Computed values

With DFT-r2SCAN, we obtain for ZrFe2Si2 in Pbcm a net magnetic moment of 0.0 μB/atom.
Calculations on cubic GaIn6Ce in Fm-3m with DFT-r2SCAN yield a net magnetic moment of 0.1 μB/atom.